Calculated properties

Calculations on N2SiZn [P3m1] with DFT (r2SCAN) yield a m_e* of 0.26 m_0.
Calculations on PtS2Se2Zr [Pm] with rev-vdW-DF2 (remark: doubtful) yield a m_e* of 0.59 m_0.